Simulation summary

Formula, Space group, System, Theory, Remark, Heat of formation [eV per atom]
Re₂SSeTe₂, R3m, -, DFT-LDA, doubtful: it relaxed to a cell whose proportions differ from the given one's by over 8%, -0.04
CaSnS₂, P4/nmm, initial space group: Pmn21, HSE06 hybrid DFT, -, -1.30
Au₆In₂Sb, C2/m, -, DFT (PBEsol), -, -0.07
Zr₂CrTi₂Mn, Cmcm, -, r2SCAN meta-GGA, -, 0.08
Mg₂RhAl, P6₃/mmc, -, RPA@r2SCAN, -, -0.48
Zn4SSe3, Pc, -, DFT (PBEsol), -, -0.69
Pd₂Sn₃, P6₃/mmc, -, HSE06 hybrid DFT, -, -0.53
Co₂Ag₃, R-3m, -, DFT (PBEsol), -, 0.38
Ag₄Ga₄SeSTe₆, Pm, -, DFT (PBEsol), -, -0.16
HfPd8, I4/mmm, -, DFT-LDA, -, -0.46
Mg₄Pd₃Cd, R-3m, -, rMS-RPBEl, doubtful: it includes the strain energy of another functional's geometry, -0.57
C₁₀H₄Cl₂N₄Se₄, P2₁/c, -, PET-OMat-S+D3(BJ) (machine-learned potential), doubtful: it relaxed to a cell whose proportions differ from the given one's by over 8%, 0.11
La₂AgN₂O, C2/m, -, r2SCAN meta-GGA, doubtful: it includes the strain energy of another functional's geometry, -1.44
Gd4BiSbC4, P4/mmm, -, DFT (PBEsol), -, 0.26
In₃AlN₂As₂, Pmm2, -, PET-OMAD-S (machine-learned potential), -, -0.07
Hf6C3N, C2, -, SOGGA, -, -1.05